Crystal & Symmetry & Method & Remark & Result & measured \\
\hline
HfMo$_{2}$N$_{3}$ & P6$_{3}$/mmc & PBEsol & - & calculated density 11.04 g/cm³; mean nearest-neighbor separation 2.185 Å; unit-cell edge length a 2.889 Å; lattice parameter c 17.17 Å & - \\
GaAlNSb & P3m1 & PBEsol & - & calculated density 5.386 g/cm³; mean nearest-neighbor separation 2.107 Å; unit-cell edge length a 3.135 Å; lattice parameter c 8.420 Å; mean Sb-site bond distance (CN = 4) 3.026 Å & - \\
BaSrTa2O6 & Fm-3m & PBEsol & - & calculated density 8.544 g/cm³; mean nearest-neighbor separation 2.192 Å; unit-cell edge length a 8.097 Å; mean Ta-site bond distance (CN = 6) 2.024 Å & - \\
La$_{2}$ScYO$_{6}$ & P2$_{1}$/c & PBEsol & - & calculated density 6.020 g/cm³; mean nearest-neighbor separation 2.170 Å; unit-cell edge length a 5.736 Å; unit cell dimension b 5.917 Å; lattice parameter c 10.02 Å; β (conventional cell) 124.6 deg & - \\
Au4Al5Sn3 & P-42m & PBE & - & calculated density 8.334 g/cm³; mean nearest-neighbor separation 2.689 Å; unit-cell edge length a 6.351 Å; lattice parameter c 6.317 Å; mean distance between the Sn site and its first-shell neighbors 2.985 Å & - \\
PbHfCSn & P3m1 & rev-vdW-DF2 & - & calculated density 9.325 g/cm³; mean nearest-neighbor separation 2.455 Å; unit-cell edge length a 3.515 Å; lattice parameter c 25.79 Å; mean distance between the Hf site and its first-shell neighbors 2.131 Å & - \\
HfZrTi$_{2}$O$_{8}$ & I$\bar{4}$m2 & PBEsol & - & calculated density 5.638 g/cm³; mean nearest-neighbor separation 1.846 Å; unit-cell edge length a 6.771 Å; lattice parameter c 6.340 Å; mean Ti-site bond distance (CN = 4) 1.795 Å & - \\
Fe$_{3}$SSe$_{2}$ & P6$_{3}$/mmc & PBE & - & calculated density 6.445 g/cm³; mean nearest-neighbor separation 2.427 Å; unit-cell edge length a 3.722 Å; lattice parameter c 15.36 Å & - \\
ordered HgSe$_{0.4}$Te$_{0.6}$ & Cm & PBE & - & calculated density 7.464 g/cm³; mean nearest-neighbor separation 2.768 Å; unit-cell edge length a 15.25 Å; unit cell dimension b 4.608 Å; lattice parameter c 11.26 Å; β (conventional cell) 119.7 deg & - \\
ilmenite-type zinc metagermanate & R$\bar{3}$ & PBEsol & - & calculated density 6.229 g/cm³; mean nearest-neighbor separation 1.903 Å; unit-cell edge length a 4.984 Å; lattice parameter c 13.83 Å & a = 4.957, c = 13.86 Å (ilmenite type, high-pressure phase) \\
Mg$_{2}$SbBr & R$\bar{3}$m & PBE & - & calculated density 3.824 g/cm³; mean nearest-neighbor separation 2.931 Å; unit-cell edge length a 4.325 Å; lattice parameter c 20.12 Å; mean Sb-site bond distance (CN = 6) 2.842 Å & - \\
InBNP & P3m1 & PBE+D3(BJ) & - & calculated density 5.047 g/cm³; mean nearest-neighbor separation 1.997 Å; unit-cell edge length a 2.902 Å; lattice parameter c 15.40 Å; mean distance between the In site and its first-shell neighbors 2.840 Å & - \\
hafnium germanate & P2$_{1}$2$_{1}$2 & PBEsol & - & calculated density 8.204 g/cm³; mean nearest-neighbor separation 1.916 Å; unit-cell edge length a 4.636 Å; unit cell dimension b 5.007 Å; lattice parameter c 5.495 Å; mean Ge-site bond distance (CN = 7) 2.109 Å & - \\
FeAg3 & Pmm2 & PBEsol & - & calculated density 10.12 g/cm³; mean nearest-neighbor separation 2.733 Å; unit-cell edge length a 2.733 Å; unit cell dimension b 4.627 Å; lattice parameter c 4.922 Å; mean Fe-site bond distance (CN = 12) 2.798 Å & - \\
WVS₂Se₂ & P3̄m1, No. 164 & PBE+D3(BJ) & - & calculated density 6.922 g/cm³; mean nearest-neighbor separation 2.418 Å; unit-cell edge length a 3.214 Å; lattice parameter c 24.50 Å; mean V-site bond distance (CN = 6) 2.410 Å & - \\
K$_{6}$S$_{2}$HCl & C2 & PBEsol & - & calculated density 1.497 g/cm³; mean nearest-neighbor separation 2.838 Å; unit-cell edge length a 8.672 Å; unit cell dimension b 7.563 Å; lattice parameter c 11.51 Å; β (conventional cell) 99.79 deg & - \\
HfZr3S8 & Pmmm & PBE & - & calculated density 4.817 g/cm³; mean nearest-neighbor separation 2.701 Å; unit-cell edge length a 4.426 Å; unit cell dimension b 6.245 Å; lattice parameter c 8.837 Å; mean S-site bond distance (CN = 4) 2.707 Å & - \\
wurtzite cadmium monoxide & - & PBEsol & - & calculated density 6.644 g/cm³; mean nearest-neighbor separation 2.181 Å; unit-cell edge length a 3.621 Å; lattice parameter c 5.654 Å; mean Cd-site bond distance (CN = 4) 2.187 Å & CdO (cubic, Fm-3m): density 8150 kg/m³ (298 K) \\
spinel MgGa2O4 & Fd-3m & PBEsol & - & calculated density 5.168 g/cm³; mean nearest-neighbor separation 1.981 Å; unit-cell edge length a 8.365 Å; mean Mg-site bond distance (CN = 4) 1.972 Å & density 5.298 g/cm³ (spinel, X-ray density), a = 8.28 Å (spinel, polycrystal) \\
dilithium oxide & Pn$\bar{3}$m & PBEsol & - & calculated density 1.401 g/cm³; mean nearest-neighbor separation 1.792 Å; unit-cell edge length a 4.138 Å; mean Li-site bond distance (CN = 2) 1.792 Å & Li2O (Fm-3m): density 2.013 g/cm³ (given as specific gravity) \\
Pb$_{3}$Ge$_{2}$Si & P3m1 & PBE & - & calculated density 6.738 g/cm³; mean nearest-neighbor separation 2.755 Å; unit-cell edge length a 4.518 Å; lattice parameter c 11.08 Å; mean Pb-site bond distance (CN = 4) 2.768 Å & - \\
In2B3N4P & Imm2 & PBE & - & calculated density 5.450 g/cm³; mean nearest-neighbor separation 1.853 Å; unit-cell edge length a 3.022 Å; unit cell dimension b 3.028 Å; lattice parameter c 23.24 Å; mean In-site bond distance (CN = 4) 2.127 Å & - \\
indium metal & I4/mmm & PBEsol & - & calculated density 7.409 g/cm³; mean nearest-neighbor separation 3.223 Å; unit-cell edge length a 3.654 Å; lattice parameter c 3.854 Å; mean In-site bond distance (CN = 14) 3.437 Å & density 7.31 g/cm³ (face-centred tetragonal, 293 K), a = 3.251 Å (tetragonal, 298 K, body-centred cell) \\
ZrTaNbN$_{3}$ & C2/m & PBE & - & calculated density 10.04 g/cm³; unit-cell edge length a 5.515 Å; unit cell dimension b 9.470 Å; lattice parameter c 5.453 Å; β (conventional cell) 109.0 deg & - \\
AlBAs$_{2}$ & R3m & r2SCAN & - & calculated density 4.257 g/cm³; mean nearest-neighbor separation 2.185 Å; unit-cell edge length a 3.695 Å; lattice parameter c 18.57 Å; mean distance between the As site and its first-shell neighbors 2.247 Å & - \\
Ga4Se3S & Pm & PBE+D3(BJ) & - & calculated density 4.811 g/cm³; mean nearest-neighbor separation 2.423 Å; unit-cell edge length a 6.452 Å; unit cell dimension b 3.728 Å; lattice parameter c 8.148 Å; β (conventional cell) 105.2 deg & - \\
AlB5As6 & P-62m & PBE+D3(BJ) & - & calculated density 3.936 g/cm³; mean nearest-neighbor separation 1.994 Å; unit-cell edge length a 6.062 Å; lattice parameter c 7.034 Å; mean distance between the As site and its first-shell neighbors 1.977 Å & - \\
RuIrGe & P6$_{3}$/mmc & PBEsol & - & calculated density 14.56 g/cm³; mean nearest-neighbor separation 2.525 Å; unit-cell edge length a 4.238 Å; lattice parameter c 5.364 Å; mean Ru-site bond distance (CN = 3) 2.447 Å & - \\
TiZr$_{2}$Si & R$\bar{3}$m & PBE & not the ground state & calculated density 5.740 g/cm³; mean nearest-neighbor separation 2.892 Å; unit-cell edge length a 4.727 Å; lattice parameter c 11.59 Å; mean Si-site bond distance (CN = 8) 2.896 Å & - \\
Mg$_{4}$SSe$_{2}$Te & Pm & PBEsol & - & calculated density 3.217 g/cm³; mean nearest-neighbor separation 2.537 Å; unit-cell edge length a 6.812 Å; unit cell dimension b 4.253 Å; lattice parameter c 7.390 Å; β (conventional cell) 90.14 deg & - \\
Ba$_{2}$SnMnO$_{6}$ & P4/mmm & PBE & not the ground state & calculated density 6.765 g/cm³; mean nearest-neighbor separation 2.156 Å; unit-cell edge length a 5.717 Å; lattice parameter c 4.088 Å; mean Sn-site bond distance (CN = 6) 2.082 Å & - \\
Ni4NbZrSi4 & Cmmm & PBEsol & - & calculated density 6.773 g/cm³; mean nearest-neighbor separation 2.354 Å; unit-cell edge length a 5.154 Å; unit cell dimension b 9.813 Å; lattice parameter c 5.151 Å; mean Nb-site bond distance (CN = 16) 2.938 Å & - \\